At the HSE06+D3(BJ) level, trigonal VZrS3Te (P3m1, No. 156) (in the unit cell of HfZrS3Te) shows a N(E) within ~0.2 eV of EF of 0.186 states/eV per atom, a spin polarization near the Fermi level of 46.01 % and a largest local spin magnetic moment μ_spin of 1.805 μ_B.
According to LAK, tetragonal Ag2Rh3Zn (P4/mmm, No. 123) (in the unit cell of Ag2Cu3Zn) has a N(E) within ~0.2 eV of EF of 0.963 states/eV per atom, a spin polarization near the Fermi level of -48.92 % and a largest local spin magnetic moment μ_spin of 0.965 μ_B.
At the r²SCAN+SOC level, tetragonal AgTl2AsTe2 (I-4m2, No. 119) shows a N(E) within ~0.2 eV of EF of 0.087 states/eV per atom.
According to MS2, CuPt-ordered Ga2AsSb (R3m) has a N(E) within ~0.2 eV of EF of 0.017 states/eV per atom.
According to LDA (VWN), cubic ordered W0.5Mo0.5 (Fd-3m, No. 227) has a N(E) within ~0.2 eV of EF of 0.565 states/eV per atom.
At the vdW-DF2 level, monoclinic Rb2KPdCl5F (Cm, No. 8) (remark: doubtful: the average over energy may be far from the value at the Fermi level itself, and can even change the other way) shows a N(E) within ~0.2 eV of EF of 0.528 states/eV per atom.
According to HSE, TiP-type ZrAs (P63/mmc) (+1.8% shear strain between [11-20] and [0001]) has a N(E) within ~0.2 eV of EF of 0.255 states/eV per atom.
According to r²SCAN+rVV10, trigonal V3S5Se (P3m1, No. 156) has a N(E) within ~0.2 eV of EF of 0.250 states/eV per atom, a spin polarization near the Fermi level of -69.90 % and a largest local spin magnetic moment μ_spin of 1.012 μ_B.
At the WC level, tetragonal Ni3Sn (I4/mmm, No. 139) ((110) biaxial strain, ε = -3%) shows a N(E) within ~0.2 eV of EF of 0.656 states/eV per atom, an avg. Fermi velocity vF of 4.076 10⁵ m/s, an E_strained − E_unstrained of 17.28 meV per atom and an average in-plane stress (tensile positive) of -7.103 GPa.
According to r²SCAN+rVV10, orthorhombic Y2NiZnSi2 (Pmm2, No. 25) (at p = 2.5 GPa) has a N(E) within ~0.2 eV of EF of 0.536 states/eV per atom.
At the r²SCAN level, cubic BaWF6 (Fm-3m, No. 225) (+2% uniaxial deformation along [001], cell otherwise fixed) (remark: doubtful: the average over energy may be far from the value at the Fermi level itself, and can even change the other way) shows a N(E) within ~0.2 eV of EF of 1.974 states/eV per atom.
At the LDA level, Cu3Au-type VIr3 shows a N(E) within ~0.2 eV of EF of 0.578 states/eV per atom, an avg. Fermi velocity vF of 4.681 10⁵ m/s and a total energy with respect to the P63/mmc structure of 26.92 meV per atom.
At the r²SCAN level, trigonal CGe2Si5 (P3m1, No. 156) shows a N(E) within ~0.2 eV of EF of 0.057 states/eV per atom.
According to r²SCAN, Heusler ScPd2Sn has a N(E) within ~0.2 eV of EF of 0.442 states/eV per atom, an avg. Fermi velocity vF of 5.366 10⁵ m/s, a polarization-averaged intraband plasma energy of 4.516 eV and a mean ρ0 × λ over crystal directions of 14.09 10⁻¹⁶ Ω m².
At the GGA-PBEsol level, hexagonal Hf2SiC (P6_3/mmc, No. 194) (in the unit cell of Hf2SiN) shows a N(E) within ~0.2 eV of EF of 0.283 states/eV per atom.
According to PBEsol+D3(BJ), AuIn (P-1) has a N(E) within ~0.2 eV of EF of 0.248 states/eV per atom and an avg. Fermi velocity vF of 11.68 10⁵ m/s.